First-principles data

According to HSE06 hybrid DFT, wurtzite AlN co-doped with Be (8.33% of cation sites) and Zr (8.33% of cation sites) (fully relaxed, single Al40Be4Zr4N48 SQS, single domain) (remark: the same calculation in r2SCAN+rVV10 missed its lab check) has a piezoelectric strain coefficient d33 of 8.9 pm/V, a piezoelectric strain coefficient d31 of -3.4 pm/V, a piezoelectric strain coefficient d15 of -2.6 pm/V and an effective piezoelectric coefficient d33,f of a clamped film along c of 6.18 pm/V. At the HSE06-D3(BJ)//r2SCAN+rVV10 level, the reaction [C2H2N3]* + Hf(NMe2)4 → NMe2* + [C2H2N3]Hf(NMe2)3 (Hf(NMe2)4 = tetrakis(dimethylamido)hafnium) at a full inhibitor layer of 1,2,4-triazole (bound by triazole + OH* → C2H2N3* + H2O; 3.4 per nm²) on amorphous SiO2 surface with an OH density of 4.1 nm⁻² (simulation cell cross-section 1.45 nm²) (remark: not checked against measurements; one patch of a glass that a learned potential made; the slab has a lower form) shows an adsorbed-product state energy with respect to the isolated reactants of -1.78 eV and a reaction energy from the separated reactants to the separated products of -0.76 eV. At the r2SCAN+rVV10 level, the reaction PH3(g) → PH2* + H* (dissociative adsorption; PH2 goes to the Ga atom and H to the As atom) at a threefold atom at the trench's edge and the dimer atom that it bears (bare Ga and bare As) on clean GaAs(001) beta2(2x4) (periodic surface cell, 2.55 nm²) shows a formed P-Ga bond length in the final state (FS) of 2.33 Å and a formed H-As bond length in the final state (FS) of 1.51 Å. According to harmonic transition-state theory on rev-vdW-DF2, the reaction WF3* → WF2* + F* on W(110) (remark: this method missed its lab check on barriers) has a log10 k_fwd (s⁻¹) at 200 °C of 6.2, a log10 k_fwd (s⁻¹) at 300 °C of 7.4, a log10 k_fwd (s⁻¹) at 400 °C of 8.3 and a log10 kb (s⁻¹ per site, unit coverages) at 300 °C of 6.8. According to PBEsol ΔSCF on r2SCAN+rVV10 geometries, a Cl atom (bonded to 3 Ru of the surface) of the adsorbed product of the step BCl3 → BCl2* + Cl* on bare Ru(0001) (coverage 0.99 per nm²) (remark: not checked against measurements; the product may have lower forms) has a Cl 2p3/2 binding energy shift relative to Cl bonded to B in gas-phase BCl3 (work function of the adsorbate-free surface added) of -2.58 eV. At the optB88-vdW//r2SCAN+rVV10 level, bis(tert-butylimido)bis(dimethylamido)molybdenum adsorbed on AlN(0001) with every outermost Al atom capped, 75% by NH2 and 25% by NH3 (simulation cell cross-section 1.00 nm²) (remark: not checked against measurements; crowded by its periodic images; the polar slab has an unscreened field) shows a molecular E_ads, negative for exothermic adsorption of -1.28 eV. At the PBEsol + non-self-consistent spin-orbit coupling on rescaled r2SCAN geometries level, an unsupported Ø 0.46 nm nanowire with [010] axial orientation, made of PtSi (No. 62) (periodic Pt2Si2 cell of 4 atoms, current parallel to the wire, at 300 K) (remark: not checked against measurements; the relaxation wasn't fully converged; functionals differ widely on its moments; its moments gain little, and may vanish with more k-points) shows a ballistic-limit conductance (chemical potential shift Δμ = -0.2 eV) of 3.27 G₀, a ballistic-limit conductance (chemical potential shift Δμ = -0.1 eV) of 3.98 G₀, a ballistic-limit conductance (chemical potential shift Δμ = +0.1 eV) of 4.91 G₀ and a ballistic-limit conductance (chemical potential shift Δμ = +0.2 eV) of 4.40 G₀. At the DFT (PBEsol) level, polar orthorhombic (Pca21) ZrO2 with Gd on 3.12% of the cation sites, Ga on 3.12% of the cation sites and compensating vacancies on 1.56% of the O sites (stress-free, one quasi-random Zr30GdGaO63 cell) (remark: not checked against measurements; 4f levels left out) shows a calculated bandgap (counting any defect levels) of 3.5 eV. At the r2SCAN meta-GGA level, an O atom (bonded to 2 In and 2 Zn; 3.05 Å from the defect) at an O vacancy (charge +2; the missing O was bonded to 3 In and 1 Zn; nearest metals Zn at 1.9 Å, In at 2.3 Å, In at 2.4 Å, In at 2.6 Å and In at 3.4 Å) in amorphous In-Ga-Zn-O (In:Ga:Zn = 3:1:2) (remark: not checked against measurements; a learned potential made the glass; includes a lasting rearrangement of the glass; without the cell's charged background, about 0.2 eV higher per unit of positive charge; with the core hole its sign may differ) shows an O 1s BE shift (initial state only) vs. mean O BE of the defect-free film of 0.28 eV and an initial-state ΔBE(O 1s) vs. the same atom without the defect of 0.18 eV. According to DFT-LDA, 4-layer WS2 with AbA BcB CbC BaB stacking (bottom-up stacking notation, uppercase anions) (remark: not checked against measurements) has a V_2 − V_1 (mean electrostatic potential at each layer's atoms, layers numbered from the bottom) of -66.7 mV, a V_3 − V_2 (mean electrostatic potential at each layer's atoms, layers numbered from the bottom) of -0.9 mV and a V_4 − V_3 (mean electrostatic potential at each layer's atoms, layers numbered from the bottom) of -90.2 mV. At the HSE06-D3(BJ)//r2SCAN+rVV10 level, the reaction OH* + benzotriazole → C6H4N3* + H2O on amorphous Al2O3 with 7.2 OH per nm² (1.11 nm² cell) (remark: not checked against measurements; one patch of a glass that a learned potential made; other bonds change too; the slab has a lower form) shows an adsorbed-product state energy with respect to the isolated reactants of -1.12 eV, a reaction energy from the separated reactants to the separated products of -0.42 eV and a desorption energy of the gaseous by-product of 0.70 eV. According to r2SCAN meta-GGA, an O atom (bonded to 1 In and 3 Zn; 3.84 Å from the defect) at interstitial H (charge -1; as a hydroxyl; nearest metals Zn at 2.7 Å, In at 2.7 Å, In at 2.8 Å, Zn at 2.8 Å and In at 3.0 Å) in amorphous In-Zn-O with In:Zn = 1:1 (remark: not checked against measurements; a learned potential made the glass; it may ionize in a larger cell; metals trap two of the electrons, and in HSE06 such forms are almost never as stable as charge +1; includes a lasting rearrangement of the glass; without the cell's charged background, about 0.2 eV higher per unit of positive charge; with the core hole its sign may differ) has an O 1s BE shift (initial state only) vs. mean O BE of the defect-free film of 0.49 eV and an initial-state ΔBE(O 1s) vs. the same atom without the defect of 0.15 eV. At the rev-vdW-DF2//r2SCAN+rVV10 level, the reaction MoO2Cl2 → MoO2Cl* + Cl* at a full inhibitor layer of hexafluoroacetylacetone (enol) (bound by Hhfac → C5HO2F6* + ½ H2; 2.8 per nm²) on clean TiN (100) facet (simulation cell cross-section 1.78 nm²) (remark: not checked against measurements; an unconfirmed saddle) shows a TS energy relative to separated reactants of 0.75 eV and an inhibitor-induced shift in transition-state energy (inhibited minus uninhibited surface, each at its best site) of 4.00 eV. At the r2SCAN meta-GGA level, NiSi (MnP-type), (110) twin boundary, Ag on Ni site (segregation site: most open Ni, boundary area per solute atom = 0.68 nm²) (remark: not checked against measurements) shows an energy change on moving the solute from a substitutional site in bulk NiSi to the segregation site of -0.40 eV. According to HSE06 on r2SCAN+rVV10 geometries, the 5-cation-layer unsupported (100) slab of polar Pmn2_1 HfO2 (pristine surface, indexed using lattice parameters 3.4, 5.1 and 3.8 Å) (remark: this method missed its lab check; the k-mesh can miss a band edge) has an ionisation potential from the bulk valence band maximum averaged over the two faces of 6.29 eV. According to transition-state theory on rev-vdW-DF2//r2SCAN+rVV10 (no better than guessing on published processes), the initial uptake of isopropoxodimethylaluminium after the inhibitor acetylacetone (enol) (100 Pa; a layer with a one-molecule gap in each cell wherever it stays) on clean W(110) compared with amorphous SiO2 with an OH density of 4.1 nm⁻² (precursor gas at 10 Pa) (remark: this method missed its lab check on sticking probabilities; first steps on ideal surfaces, not a film's selectivity; one patch of a glass that a learned potential made; the reference surface relaxed to a lower form; the slab has a lower form; this approach missed its lab check on selectivity; uptake on SiO2 may be too high; uptake on W(110) may be too high) has a log10 of the uptake rate ratio of W(110) to SiO2 at 150 °C of 0.0, a log10 of the uptake rate ratio of W(110) to SiO2 at 250 °C of 0.0 and a log10 of the uptake rate ratio of W(110) to SiO2 at 350 °C of -0.2. At the HSE06 + transition-state theory with a kT/h prefactor level, an N dangling bond (backed by two Ga and one Al) near the interface of SiO2 on the polar faces of Al0.25Ga0.75N (0.8 Å into the Al0.25Ga0.75N from interface 2, the N face, (000-1), of Al0.25Ga0.75N against SiO2, total charge 0, reaction: N• + H2 → N-H + H) (remark: one path at one site in one model; not checked against measurements) shows a decadic logarithm of the ZPVE-corrected rate constant of the reverse reaction in s⁻¹ at 125 °C of 3.7 and a decadic logarithm of the ZPVE-corrected rate constant of the reverse reaction in s⁻¹ at 400 °C of 7.7. According to r2SCAN meta-GGA, an O atom (bonded to 1 In, 1 Ga and 1 Zn; to 2 In and 1 Ga without the defect; 3.81 Å from the defect) at an O vacancy holding one H (charge -1; as H on metal; the missing O was bonded to 3 In and 1 Zn; nearest metals Zn at 1.8 Å, In at 2.2 Å, In at 2.7 Å, In at 2.8 Å and In at 3.4 Å) in amorphous In-Ga-Zn-O (In:Ga:Zn = 2:1:1) (remark: not checked against measurements; a learned potential made the glass; it may ionize in a larger cell; metals trap two of the electrons, and in HSE06 such forms are almost never as stable as charge +1; without the cell's charged background, about 0.2 eV higher per unit of positive charge; with the core hole its sign may differ) has an O 1s BE shift (initial state only) vs. mean O BE of the defect-free film of -0.52 eV and an initial-state ΔBE(O 1s) vs. the same atom without the defect of -0.53 eV. At the r2SCAN meta-GGA level, an In atom (bonded to 6 O; 3.72 Å from the defect) at an O vacancy holding two H (charge +2; as one H on metal and a hydroxyl; the missing O was bonded to 3 In and 1 Ga; nearest metals Ga at 1.8 Å, In at 2.3 Å, In at 2.3 Å, In at 2.3 Å and In at 3.5 Å) in amorphous In-Ga-Zn oxide (In:Ga:Zn = 5:1:3) (remark: not checked against measurements; a learned potential made the glass; without the cell's charged background, about 0.2 eV higher per unit of positive charge; with the core hole its sign may differ) shows an In 1s BE shift (initial state only) vs. mean In BE of the defect-free film of -0.10 eV and an initial-state ΔBE(In 1s) vs. the same atom without the defect of -0.07 eV. At the r2SCAN+rVV10 level, atomic bromine on hydrogen-terminated silicon (100) (2×1) with one hydrogen per dimer atom (surface coverage 0.85 /nm²) (remark: not checked against measurements; a bond of the surface opens) shows an adsorption energy (negative if bound) of -1.51 eV and an energy of adsorption from half an isolated Br2 molecule of -0.34 eV. According to r2SCAN+rVV10, the reaction 1/2 H2(g) → H(surface) on 4H-SiC(0001), with one H on each top Si atom, after adsorbing 12.2 H per nm² (0.98 nm^2 surface supercell) (remark: this method missed its lab check on metals; a rebuilt layer, which a real surface needn't reach; on the hexagonally stacked one of this polytype's two terraces) has an average reaction energy from zero to this coverage of 0.20 eV and an incremental reaction energy, averaged from 8.1 per nm² up to this coverage of 0.29 eV. At the binary-encounter-Bethe (BEB) theory on Hartree-Fock orbitals with an ωB97M-V threshold level, gaseous MnF2 (name: manganese difluoride) (remark: not checked against measurements; Hartree-Fock's electronic state may differ from DFT's) shows a total EI cross section (100 eV) of 4.95 Å², a total EI cross section (200 eV) of 4.70 Å², a total EI cross section (500 eV) of 3.23 Å² and a total EI cross section (1000 eV) of 2.10 Å². At the CCSD(T)//ωB97X-D3(BJ) level, the gas-phase dissociative electron attachment e⁻ + CoI(CO)2 → CoI(CO)⁻ + CO (remark: not checked against measurements) shows a thermochemical onset at 0 K of -1.06 eV. At the transition-state theory on r2SCAN+rVV10 level, HfCl4 adsorbed on a full inhibitor layer of acetic acid (bound by AcOH + OH* → C2H3O2* + H2O; 3.9 per nm²), less one molecule per cell, on amorphous Ta2O5 surface with an OH density of 4.7 nm⁻² (simulation cell cross-section 1.27 nm²) (remark: not checked against measurements; one patch of a glass that a learned potential made; the slab has a lower form; with estimated vibrations) shows an Ea(molecular desorption, 250 °C) in the Arrhenius rate law of 2.04 eV, a log10(A_des / s⁻¹) for molecular desorption at 250 °C of 17.5, a log10 of the rate constant for non-dissociative desorption in s⁻¹ at 150 °C of -6.9, a log10 of the rate constant for non-dissociative desorption in s⁻¹ at 250 °C of -2.2 and a log10 of the rate constant for non-dissociative desorption in s⁻¹ at 350 °C of 0.9. At the r2SCAN-D4/SMD//B3LYP-D4 with no outer waters level, the aqueous conversion of [Ce(C5H7O2)(H2O)7]²⁺ (tricapped trigonal prismatic, doublet, ligand bound by 2 carbonyl O) to [Ce(C5H7O2)(H2O)8]²⁺ (bicapped square antiprismatic, doublet, ligand bound by 2 carbonyl O) (balanced by liquid water; ligand, in any protonation state: acetylacetonate) (remark: not checked against measurements; Ce's f orbital was held fixed, which can move it by several kJ/mol) shows a ΔG⦵ at 25 °C of 27.5 kJ/mol. According to ωB97M-V//ωB97X-D3(BJ), the gas-phase dissociative electron attachment e⁻ + SbCl2(OMe) → SbCl2 + OCH3⁻ (remark: not checked against measurements) has a thermochemical onset at 0 K of 1.59 eV. At the r2SCAN meta-GGA level, Si3N4 (P63/m) (β-Si3N4-type structure, in biaxial tension in (0001), equal strains in the plane, free along its normal) shows an in-plane normal stress component parallel to [2-1-10] at the stress maximum (positive if tensile) of 45.4 GPa, an in-plane normal stress perpendicular to [2-1-10] at maximum stress (tension positive) of 45.4 GPa, a min. Si-N distance at max. stress (neighbors defined at zero strain) of 1.77 Å and a d_max(Si–N) at peak stress over pairs that are neighbors at zero strain of 2.01 Å. According to HSE06 hybrid DFT, N on O's site in HfZrO4 (Pc) (an ordered alloy, in its lowest form at each charge) (remark: not checked against measurements) has a lowest principal value of the defect elastic dipole, q = +1, Fermi energy at the valence-band maximum (expansion positive) of 1.3 eV, a middle eigenvalue of the elastic dipole tensor, charge state +1, EF at the valence band maximum (positive for lattice expansion) of 8.0 eV and a P_max(q = +1, EF = E_VBM), largest eigenvalue of the elastic dipole tensor (positive = expansion) of 11.0 eV. At the r2SCAN meta-GGA level, a Ga atom (neighbours O at 1.83, 1.86 and 1.97 Å; nearest metal Zn at 2.68 Å; 1.58 Å from the defect) with the most spin in its sphere at an O vacancy (charge +1; the missing O was bonded to 1 Ga and 2 Zn; nearest metals Ga at 1.6 Å, Zn at 1.8 Å, Zn at 2.3 Å, Ga at 3.1 Å and Ga at 3.5 Å) in amorphous Ga-Zn-O with Ga:Zn = 1:1 (remark: a learned potential made the glass; this form is never the stable one in HSE06) shows a local s spin magnetization inside the PAW sphere of 0.105 electrons, a p contribution to the atom's net spin in its projector augmented-wave (PAW) sphere of 0.117 electrons and a d spin density integrated over the atom's PAW sphere of 0.006 electrons. According to ωB97M-V//ωB97X-D3(BJ), the gas-phase dissociation InCl(NMe2)2⁺ → InCl(NMe2)⁺ (as loosely held pieces) + NMe2 (remark: not checked against measurements) has a dissociation energy (T = 0 K) of -0.02 eV. At the r2SCAN + T-matrix and Boltzmann transport level, Y on Ge's site in diamond-cubic Ge (Fd-3m) (charge -1, Y relaxed off the site, no free-carrier scattering, 1e20 defects/cm³) (remark: this method missed its lab check on dopants that give free carriers; rough, as an atom is too loosely held to be harmonic) shows a kL (T = 300 K, boundary scattering length 20 nm) of 5.43 W m-1 K-1, a kL (T = 300 K, boundary scattering length 100 nm) of 8.76 W m-1 K-1 and a kL (T = 300 K, boundary scattering length 1000 nm) of 12.0 W m-1 K-1. According to r2SCAN+rVV10, a 5-atom Ta cluster on Cu(111) (lowest form found, unreacted with the surface) (remark: this method missed its lab check) has an average adatom–adatom binding energy per atom of the cluster, isolated-adatom reference (positive = attractive) of 2.23 eV, a single-atom removal energy, referenced to an isolated adatom on the surface of 2.77 eV, a formation energy per metal atom (reference: bulk metal) of 2.00 eV and an energy released per atom on forming the adsorbed cluster from free gas-phase atoms (positive if exothermic) of 6.31 eV.